DFT-HSE06 predicts that a threefold-coordinated N with a dangling bond (bonded to two Si and one Ga) near Si₃N₄/GaN interfaces on polar GaN faces (1.3 Å into the amorphous Si3N4 from interface 1, the Ga face, (0001), of GaN against Si3N4, total charge 0, reaction: N-H + H′2 → N-H′ + HH′) (remark: one path at one site in one model; an end point may not be fully relaxed; not checked against measurements) has an initial state (IS) energy with the noninteracting neutral passivated defect and H₂ gas molecule as the reference of 1.24 eV.
PBE0-D3(BJ)//ωB97X-D3(BJ) gives the gas-phase dissociative ionization e⁻ + Ru(C6H6)(C4H6) → Ru(C4H6)⁺ + C6H6 + 2 e⁻ (ligand: butadiene) (remark: not checked against measurements) a thermochemical onset at 0 K of 9.28 eV.
DFT-HSE06 gives the P–P complex (P_Si–P_Si) in β-Si₃N₄ (charge +1, spin 1/2, about C1 symmetry, nucleus: Si with 4 N at 1.72 to 1.73 Å, 2.89 Å from the atom with the most spin) (remark: this charge is never the stable one; the isotropic part lacks core polarization) an A_iso(²⁹Si) of -73.8 MHz and a ²⁹Si anisotropic hyperfine parameter b (with A∥ = a + 2b) of -4.96 MHz.
r2SCAN + SOC + Boltzmann transport predicts that A15 Mo3Al (space group Pm-3n) (remark: the same calculation in r2SCAN missed its lab check) has a phonon-limited electrical resistivity at 295 K of 21.7 μΩ-cm, a phonon-limited electrical resistivity at 373 K of 28.6 μΩ-cm and a phonon-limited electrical resistivity at 673 K of 54.2 μΩ-cm.
DFT-HSE06 gives C incorporated on the O sublattice (C_O) in ordered Hf₀.₅Zr₀.₅O₂ (space group P1̄) (ordered alloy, Wyckoff position 2i with 1 Hf, 2 Zr and 1 O neighbors at an average distance of 2.20 Å) a zero-phonon line (ZPL) for electron capture at q = +4 of 2.95 eV, a reorganization energy for electron capture by the q = +4 defect of 1.15 eV, a mean energy of the phonons coupled to electron capture by a center of charge +4 of 90 meV, a lower limit of the Huang-Rhys parameter for electron capture at q = +4 of 12.8, a classical barrier for nonradiative electron capture in the +4 charge state of 0.71 eV and an emission maximum assuming radiative electron capture by a center of charge +4 of 1.81 eV.
dielectric-dependent range-separated hybrid r2SCAN gives Ba substituting for Mo in free-standing monolayer 2H-MoS₂ (remark: a further charge may be stable) a favored charge state with the Fermi energy at the gap centre of 0.00 e, a largest stable q (signed) of 1 e and a lowest stable charge state of -2 e.
RPBE gives diffusion of H within the plane of the Σ3 (111)/[11̄0] symmetric tilt GB of FCC Rh (remark: the same calculation in r2SCAN missed its lab check) a total activation energy for diffusion along [11̄0] of 0.35 eV, a total activation energy for diffusion along [112̄] of 0.35 eV, an activation energy difference relative to bulk diffusion, along the easiest direction of -0.02 eV and a ΔQ + E_seg for the direction of lowest activation energy, with ΔQ = Qgb − Q_bulk of -0.01 eV.
PBEsol ΔSCF on r2SCAN+rVV10 geometries gives an O atom (bonded to C, and to Si of the surface) of intact adsorbed COS on bare NiSi(010), in the setting Pnma, whose b is the shortest axis (coverage 0.89 per nm²) (remark: not checked against measurements; the thin slab distorts; the surface is metastable, as it has a lower form) a chemical shift of the oxygen 1s binding energy relative to oxygen bonded to carbon in COS vapour, corrected by adding the work function of the adsorbate-free surface of -3.78 eV.
DFT-HSE06 predicts that interstitial H near the interface of amorphous Al2O3 on amorphous InGaZn4O7 (1.5 Å into the amorphous Al2O3 from interface 2, bonded to 1 O at charge +1, bonded to 2 Al at charge -1) (remark: one site in one model; shallow levels aren't counted; its depth differs with its charge) has a stable charge q between the valence and conduction band edges of a-InGaZn₄O₇ of 1 e.
DFT-r2SCAN gives Sc,V-codoped polar orthorhombic ZrO₂ (Pca2₁) with 3.12% Sc and 3.12% V on the cation sites (zero stress, single Zr₃₀ScVO₆₄ SQS, single domain, axis 1 ∥ long axis, axis 3 ∥ P (fluorite reference)) (remark: not checked against measurements) a C44 of 79 GPa, a C55 of 69 GPa and a C66 of 106 GPa.
r2SCAN on HSE06 geometries gives the Ga–O complex (Ga_Zn–Oᵢ) in InGaZnO₄ (space group P2/m) (Ga and Zn ordered in rows, charge 0, spin 1/2, about C1 symmetry, nucleus: In with 6 O at 2.15 to 2.23 Å, 3.49 Å from the atom with the most spin) (remark: this charge is never the stable one; the isotropic part lacks core polarization) an indium-115 isotropic HFC constant of 2.59 MHz and an axial component of the ¹¹⁵In hyperfine tensor, (A∥ − a_iso)/2 of 0.35 MHz.
ωB97X-D3(BJ) gives gaseous AlMe2(tBu)⁺ (doublet, cation of: (tert-butyl)dimethylaluminium) a zero-point energy of 5.216 eV.
RPBE gives the F-doped (112̄2)[11̄00] symmetric tilt GB in hcp Ru (1 solute atom per 0.95 nm²) (remark: only its sign in r2SCAN was checked against measurements) a change in Griffith work of interfacial separation per solute atom (Rice-Wang, negative if embrittling), solute kept at the site where cleavage finds it of -3.89 eV.
DFT-r2SCAN gives a Si dangling bond (backed by two N and one O) near the interface of Si2N2O on Si(001) (3.5 Å into the amorphous Si2N2O from interface 1) (remark: one site in one model; shallow levels aren't counted) a charge state of lowest formation energy over the whole Si band gap of 0.00 e.
DFT-r2SCAN gives a Zn atom (neighbours O at 1.88, 1.90 and 1.90 Å; nearest metal Zn at 2.83 Å; 2.55 Å from the defect) at an O vacancy (charge +2; the missing O was bonded to 3 In and 1 Zn; nearest metals In at 2.3 Å, Zn at 2.5 Å, In at 2.7 Å, In at 3.2 Å and In at 3.3 Å) in a-In-Zn-O (cation ratio In:Zn = 1:2) (remark: not checked against measurements; a learned potential made the glass; without the cell's charged background, about 0.2 eV higher per unit of positive charge; with the core hole its sign may differ) an initial-state Zn 1s core-level binding energy shift relative to the Zn average in the defect-free film of 0.74 eV and an initial-state Zn 1s core-level shift (CLS) from the same atom's binding energy in the pristine structure of 1.03 eV.
CCSD(T)//ωB97X-D3(BJ) gives the reaction SiFClBr₂(g) + e⁻ → SiFBr₂⁻(g) + Cl(g) (remark: not checked against measurements) a thermochemical onset at 0 K of 1.72 eV.
r2SCAN on r2SCAN+rVV10 geometries predicts that a Cl atom (in Cl3MoO; bonded to Mo, and to 2 Mo of the surface; one of 2 alike) of the adsorbed product of the step MoOCl4 → MoOCl3* + Cl* on adsorbate-free Mo(110) (surface coverage 0.89 nm⁻²) (remark: the product may have lower forms) has a Bader effective charge of chlorine in the ground state of -0.63 e, a Cl Bader charge (core-hole state, incl. hole charge) of -0.09 e and a screening electrons gained by the adsorbate with the core hole (Bader count, which overstates charge transfer) of 0.60.
ωB97M-V//r2SCAN+rVV10 predicts that the reaction O-H* + Ni(acac)2 → O-Ni(acac)* + Hacac (first ligand exchange) on OH-terminated α-cristobalite SiO₂(101), 4.9 single SiOH/nm² (lateral cell area of 1.63 nm²) (remark: r2SCAN+rVV10 missed its lab check on barriers; a spin crossing wasn't calculated) has an overall energy barrier including desorption (largest rise from any state to a later one) of 1.24 eV.
ωB97X-D3(BJ) predicts that gaseous Ru(CO)4(CNMe) (name: tetracarbonyl(methyl isocyanide)ruthenium) has a net Hirshfeld charge on the Ru atom of 0.15 e, a lowest net charge of one carbonyl ligand from Hirshfeld population analysis of -0.10 e, a maximum Hirshfeld ligand charge q_max(CO) of -0.03 e and a Hirshfeld charge on the methyl isocyanide ligand of 0.18 e.
RPBE + transition-state theory with a kT/h prefactor gives a regular Al-Sn bond near the interface of amorphous Al2O3 on SnO(001) (0.7 Å into the SnO from interface 1, total charge 0, reaction: Al-Sn + H2O → Al-OH + H-Sn) (remark: one path at one site in one model; an end point may not be fully relaxed; the reactants have a lower arrangement; not checked against measurements) a log10 of the ZPE-corrected forward rate constant in s⁻¹ at 125 °C of -17.6 and a log10 of the ZPE-corrected forward rate constant in s⁻¹ at 400 °C of -4.9.
scalar-relativistic Hartree-Fock predicts that an isolated pair of neutral Be and Br atoms (lowest electronic state found, relative to the separate atoms) (remark: not checked against measurements) has a potential energy of interaction with the atoms 0.8 Å apart of 78.69 eV, a potential energy of interaction with the atoms 0.9 Å apart of 52.39 eV, a potential energy of interaction with the atoms 1 Å apart of 34.44 eV, a potential energy of interaction with the atoms 1.1 Å apart of 21.81 eV, a potential energy of interaction with the atoms 1.2 Å apart of 13.02 eV and a potential energy of interaction with the atoms 1.3 Å apart of 7.011 eV.
B3LYP-D4/C-PCM with no outer waters gives [Cr(C₃H₄N₂)(OH)(H₂O)₄]²⁺(aq) (octahedral, quartet, ligand bound by 1 ring N, protonated at ring N; ligand, in any protonation state: pyrazole) a Cr–N(ring) distance of 2.022 Å, a bond length R(Cr–OH) of 1.864 Å, a shortest Cr–O(aqua) bond length of 2.028 Å and a d_max(Cr–OH2) of 2.078 Å.
rev-vdW-DF2//r2SCAN+rVV10 gives the reaction [C5H7O2]* + HfCpCl3 → Cl* + [C5H7O2]Hf(C5H5)Cl2* (HfCpCl3 = trichloro(cyclopentadienyl)hafnium) at a full inhibitor layer of acetylacetone (enol) (bound by Hacac → C5H7O2* + ½ H2; 2.7 per nm²) on bare W(110) (1.48 nm² cell) (remark: not checked against measurements; from a constrained structure, not a true saddle) a ΔETS (vs. separated reactants) of 1.44 eV and an Ea from the adsorbed state of 1.92 eV.
HSE06 on r2SCAN geometries gives an In atom (bonded to 6 O; 3.17 Å from the defect) at interstitial H (charge +1; as a hydroxyl; nearest metals In at 2.6 Å, In at 2.7 Å, In at 2.8 Å, In at 2.9 Å and In at 3.0 Å) in a-In-Ga-O (cation ratio In:Ga = 3:1) (remark: such values missed their lab check, which had only other elements; a learned potential made the glass; includes a lasting rearrangement of the glass) a ¹¹⁵In C_Q of 185 MHz.
PBE0-D3(BJ)//ωB97X-D3(BJ) gives the reactant complex of the gas-phase ligand exchange RhCl(CO)2 + AlH3 → RhH(CO)2 + AlH2Cl (singlet) (remark: not checked against measurements) a relative enthalpy at 298 K (vs. separated reactants) of -151.2 kJ mol⁻¹.
HSE06 + Boltzmann transport with a constant mean free path gives hexagonal Laves phase WBe₂ (structure optimized with r2SCAN) (remark: not checked against measurements) a [ρ(B) − ρ(0)]/ρ(0) (orbital, B ⊥ J, mean of three axes, Bλ = 100 T nm) of 3.1 %, a [ρ(B) − ρ(0)]/ρ(0) (orbital, B ⊥ J, mean of three axes, Bλ = 1000 T nm) of 90 %, an ordinary (orbital) longitudinal magnetoresistance averaged over three axes at a field–mean-free-path product of 100 T nm of 1.8 % and an ordinary (orbital) longitudinal magnetoresistance averaged over three axes at a field–mean-free-path product of 1000 T nm of 39 %.
r2SCAN+rVV10 gives MoCl5 adsorbed on a full inhibitor layer of aniline (bound by aniline → C6H6N* + H*; 4.5 per nm²) on bare C54-TiSi₂(001) slab (slab cell with a surface area of 1.57 nm²) (remark: the adsorbed precursor is ionized, so this holds only at about one per cell; the slab has a lower form) a closest approach of the molecule's Cl to any inhibitor H atom of 2.69 Å, a z(Mo, precursor) − z(top heavy atom, undisturbed layer) of 3.4 Å and a net Bader charge on the adsorbed molecule of -0.57 e.
DFT-r2SCAN predicts that S at the coincidence interface of Cu(111) with bcc Ta(110) (areal solute density 1/0.78 nm⁻², commensurate 14:10 surface cells, θ = 10.2°, ε(Ta) = 3.1%, -2.7%) (remark: this method missed its lab check; an idealized interface, with no sites tried inside the Ta; the conductor would break within itself first) has a solute-induced change in the work of separation per solute atom in the Rice-Wang model, solute on the Ta side after fracture (negative = embrittling) of -2.96 eV and a change in work of separation per unit area (solute on the Ta fracture surface) of -0.61 J/m².
r2SCAN+rVV10 predicts that RuCp2 adsorbed on bare rutile SnO2(110) (intact molecule, surface coverage 0.78 nm^-2) has a shortest adsorbate–surface C–Sn distance of 2.61 Å, a largest C-C bond length change upon adsorption of 0.026 Å and a largest Δd(Ru-C) on adsorption of -0.023 Å.
ωB97M-V/SMD//B3LYP-D4 predicts that the second intermediate in the aqueous cleavage of the Si-N bond of Si(OH)3-NH2 (a cluster model of silicon nitride) by OH⁻ with N(CH3)4⁺ (3 further explicit waters, etchant at 1 mol/L, its parts already together, associative path; at this point: adduct) has a Si(central)–N(leaving) Wiberg index of 0.38, an intrinsic atomic orbital partial charge on the central silicon atom of 1.85 e and an IAO atomic charge on the departing N atom of -0.76 e.
transition-state theory on ωB97M-V//PBE0-D3(BJ) predicts that the gas-phase reaction SeH(NEtMe) → SeH(NHMe) + C2H4 (remark: not checked against measurements) has a log10 of the high-pressure-limit rate constant in s⁻¹ at 200 °C of -18.0, a log10 of the high-pressure-limit rate constant in s⁻¹ at 300 °C of -12.5 and a log10 of the high-pressure-limit rate constant in s⁻¹ at 400 °C of -8.6.
r2SCAN+rVV10 predicts that monoclinic (P21/c) ZrO2 with La on 12.5% of the cation sites and F on 6.25% of the anion sites (stress-free, one quasi-random Zr28La4O60F4 cell) has a Bader charge of La (average) of 2.17 e, a Bader charge of Zr (average) of 2.68 e, a Bader charge of O (average) of -1.34 e and a Bader charge of F (average) of -0.81 e.